Calculated properties

* Zr2Pt2GaBi intermetallic (I-42d, No. 122), +2% biaxial strain in the (110) plane: HSE06 hybrid DFT cell volume per atom 21.6 Å³/atom
* copper rhodium tin selenide CuRhSnSe4 (Imma, No. 74): MACE-MPA-0 (machine-learned potential) cell volume per atom 22.1 Å³/atom
* orthorhombic Br3CsPb (Pnma, No. 62): HSE06 hybrid DFT calculated VBM–CBM gap 3.73 eV
* sodium indium tin telluride NaInSnTe4 (I-4, No. 82): MACE-MPA-0 (machine-learned potential) formation enthalpy -0.41 eV per atom